Simulation summary

formula  symmetry  method  electronic density of states near the Fermi level (within about 0.2 eV) [states/eV per atom]  average band velocity magnitude at EF [10⁵ m/s]  free-carrier plasma energy averaged over all directions [eV]  ωp (basal plane) [eV]  ωp ∥ c [eV]  direction-averaged ρλ [10⁻¹⁶ Ω m²]
tetragonal NbPd2  I4/mmm, #139  r2SCAN  0.609  3.728  4.318  4.200  4.546  12.98